First-principles data

excess Cu atom in non-crystalline ZrO2, charge q = +2, E_F − E_VBM = E_g/2, mean of the per-cell minimum-energy sites by r2SCAN+rVV10 on r2SCAN geometries (remark: not checked against measurements; a learned potential made the glass) -> solution energy (against bulk Cu) 0.48 eV, solution energy (against a free Cu atom) -3.65 eV
excess Ag atom in non-crystalline As2Se3, net charge 0, mean of the cells by r²SCAN (remark: a learned potential made the glass; charge or spin leaves the guest in some cells; the guest binds to a flaw of the glass in some cells) -> Bader charge of Ag (at the start of migration) 0.34 e, net spin moment (at the start of migration) 1 μB, distance from Ag to its nearest atom (at the start of migration) 2.58 Å, strain energy of the glass (at the start of migration) 0.58 eV
Co substituting for Si at the Σ3 (112)[1-10] symmetric tilt grain boundary in fluorite CoSi2, 0.96 solute atoms/nm² by PBEsol + Landauer transport (remark: the same calculation in r2SCAN missed its lab check on pure metals' clean boundaries; what a magnetic solute adds depends strongly on the functional; the functionals differ on the solute's moment; may not be converged) -> specific resistance added to the clean boundary's 0.040 fΩ m², specific resistance 1.64 fΩ m², mean electron reflection probability 57.3 %, Landauer conductance per area 0.3490 ×10¹⁵ S/m²
amorphous In-Ga-Zn oxide (In:Ga:Zn = 1:3:6), Ga atom (bonded to 4 O at 1.80 to 1.90 Å), defect-free, quenched sample 4 by LAK on r2SCAN geometries (remark: such values missed their lab check; a learned potential made the glass) -> quadrupole coupling C_Q of ⁷¹Ga -13.9 MHz
gas-phase reaction Al(EtCp)I2 → Al(CH3)I2 + cyclo[C(CH2)CHCHCHCH] by r2SCAN-D4//PBE0-D3(BJ) (remark: not checked against measurements) -> reaction enthalpy at 298 K 156.3 kJ/mol
gaseous tantalum pentafluoride (TaF5), Ta atom (bonded to 5 F), isolated molecular species by HSE06 ΔSCF on r2SCAN+rVV10 geometries (remark: its lab check passed, but lacked some of these elements; its calibration, in a metal, may not carry over; less sure for a transition metal in a compound) -> core-level Ta 4f7/2 binding energy (from the vacuum level, calibrated to one measured line) 36.14 eV
Ta(NMe2)5 adsorbed on bare Mo(110), coverage 0.89 per nm², reacted: split into TaC8H24N4 (on Mo) and C2H6N (on Mo), 1 Ta-N bond opened by r2SCAN+rVV10 (remark: this method missed its lab check; other products may be lower) -> reactive adsorption energy from the gas (negative if exothermic) -3.11 eV
wurtzite GaN alloyed with Li and Si at 12.5% and 25% of the cation sites, respectively, relaxed lattice parameters and positions (zero stress), one Ga30Si12Li6N48 SQS, no configurational averaging by HSE06 (remark: not checked against measurements) -> electromechanical coupling kt² 1.6 %